DFT results

outward hopping of atomic C at the Ru(0001) facet, areal density 1.7 C atoms/nm², from the strongest binding site no more than 2.15 Å below the surface to the strongest one on it by BEEF-vdW on rescaled rev-vdW-DF2 geometries => energy barrier for the entire pathway, neglecting zero-point vibrational energy 0.40 eV
hydroxylated α-cristobalite SiO2(101) (single silanols, 4.9 OH/nm²), reaction O-SiHMe2* + H → O-SiMe2* + H2 (hydrogen abstraction by a radical; following O-H* + SiH2Me2 → O-SiHMe2* + H2; the grafted Si is bonded to one O of the surface), 1.63 nm² supercell by HSE06-D3(BJ)//r²SCAN+rVV10 with a ωB97M-V cluster correction (remark: not checked against measurements; no saddle was found) => effective activation barrier E_eff (maximum height of any state above any preceding state, desorption included) 0.03 eV